Computed values

Zr2Ti4NbN7 (space group Immm) by SevenNet-l3i5 (machine-learned potential) => bulk modulus 280 GPa
Hg6TeSSe4 (space group Cm) by r²SCAN => bulk modulus 49 GPa
CoPt₃Ni₄ (space group P4/mmm, #123) by SevenNet-l3i5 (machine-learned potential) => bulk modulus 218 GPa
V2AgGa (space group P21/m) by PBEsol => bulk modulus 147 GPa
ordered Cu₃VS₂Te₀.₅Se₁.₅ (space group Cm, #8) by PET-MAD-S 1.6 (machine-learned potential) => bulk modulus 43 GPa
Co₃NiCu₃ (space group Imm2, #44) by EAM (force field) => bulk modulus 140 GPa
CsHg₂GaTe₄ (space group I222, #23) by PET-OMat-S (machine-learned potential) => bulk modulus 9 GPa
Co₄NiAg₃ (space group Cmmm, #65) by PBEsol => bulk modulus 175 GPa
MgCuAgI₄ (space group I-4, #82) by GFN1-xTB (tight binding) => bulk modulus 15 GPa
Ni₇Ru (space group P-6m2, #187) by MACE-MPA-0 (machine-learned potential) => bulk modulus 211 GPa
CaLa2Ir (space group R-3m) by r²SCAN => bulk modulus 25 GPa
MnFeCoNi (space group P3m1, #156) by PET-OMat-S (machine-learned potential) => bulk modulus 149 GPa
InGa₅P₂As₄ (space group Pm, #6) by PET-OMat-S (machine-learned potential) => bulk modulus 61 GPa
RbKTlFeO₄ (space group I-4, #82) by N12 (remark: not the ground state) => bulk modulus 44 GPa
ZrPdHg₂ (space group P4/mmm, #123) by r²SCAN => bulk modulus 117 GPa
Li₂CaAg₂P₂ (space group R-3m, #166) by PBEsol => bulk modulus 62 GPa
MnAu₅Cu₆ (space group Immm, #71) by SevenNet-0 (machine-learned potential) => bulk modulus 129 GPa
K₂SrCr₂O₈ (space group R-3m, #166) by PET-OMAD-S (machine-learned potential) => bulk modulus 41 GPa
ordered Hf₀.₂₅Zr₀.₅Ti₀.₂₅Si₂ (space group Amm2, #38) by PBEsol => bulk modulus 137 GPa
ordered ScNbFeSi₀.₅Ge₁.₅ (space group Cm, #8) by MACE-MPA-0 (machine-learned potential) => bulk modulus 132 GPa
Zr₃Ni₄Si₃Ge (space group Imm2, #44) by MACE-MPA-0 (machine-learned potential) => bulk modulus 164 GPa
Mg₃Pb₄Se₇ (space group C2/m, #12) by PET-OMAD-S (machine-learned potential) => bulk modulus 49 GPa
Na2PdCl6 (space group R-3) by SevenNet-0+D3(BJ) (machine-learned potential) => bulk modulus 18 GPa
Pd₆SiSb₂ (space group P-62m, #189) by PBEsol => bulk modulus 157 GPa
Ca₃PbGe₂O₈ (space group C2, #5) by HSE06 => bulk modulus 92 GPa
Al₂In₃NAs₃Sb (space group Cm, #8) by PET-OMAD-S (machine-learned potential) => bulk modulus 61 GPa
AlGe₂Sb (space group I-42d, #122) by PBEsol => bulk modulus 57 GPa
ScV₂B₆ (space group P6/mmm, #191) by SevenNet-l3i5 (machine-learned potential) => bulk modulus 256 GPa
NiNb₂S₄TeSe (space group P-1, #2) by rVV10 => bulk modulus 39 GPa
ordered AuBr₀.₅I₀.₅ (space group P4₂cm, #101) by optB88-vdW => bulk modulus 19 GPa
ZrNbNiSi₂ (space group C2/m, #12) by PET-OMat-S (machine-learned potential) => bulk modulus 172 GPa
Ga₆Te₄SeS (space group Cm, #8) by MACE-MPA-0+D3(BJ) (machine-learned potential) => bulk modulus 23 GPa